Simulation summary

monoclinic rubidium magnesium zinc selenide (Rb2MgZn2Se4) (space group C2/m), (010)-oriented surface, film 6.0 angstroms in thickness; DFT-r2SCAN; surface energy 0.52 J/m2
triclinic Ag8SeTe3 (space group P1), neutral silver monovacancy (next to 3 Ag and 3 Te), pure-element reservoirs, 24-atom supercell; PET-MAD-S 1.6 (machine-learned potential); formation energy 0.24 eV